First-principles data

| Crystal | Space group | Method | Remark | Formation energy [eV per atom] |
|---|---|---|---|---|
| Y3LuO8 | Cm | PBEsol | - | -3.05 |
| CoNi3 | I4/mmm | r2SCAN | - | 0.00 |
| NbMo2C2 | R-3m | r2SCAN | - | -0.32 |
| RaInO6I | P312 | r2SCAN+D4 | - | -1.58 |
| Ba2Zn4AlGaGe2 | Amm2 | AM05 | doubtful: it includes the strain energy of another functional's geometry | -0.33 |
| CaSiAs2 | I-42d | PBEsol | - | -0.56 |
| Rb3LuCl6 | R-3 | r2SCAN+D3(BJ)-ATM | - | -2.47 |
| HfZr3C4 | I4/mmm | PBEsol | - | -0.95 |
| V2Rh3Ir3 | P-6m2 | HSE06 | doubtful: it includes the strain energy of another functional's geometry | -0.56 |
| Co4GaAl2Sn | Pmmm | r2SCAN+rVV10 | - | -0.24 |
| In2B4As3Bi3 | P3m1 | HSE06 | - | 0.41 |
| Pb3S2Cl2 | C2/m | r2SCAN | - | -0.97 |